When P impurity at the bcc W Σ5 (310)[001] symmetric tilt GB (interstitial site, solute coverage 6.3 atoms/nm²) is calculated with r2SCAN (remark: the solute changed the boundary's structure), the shortest P-W distance is 2.42 Å, the Bader charge of the P solute is -1.25 e and the expansion normal to the boundary, relative to the clean one is 0.42 Å.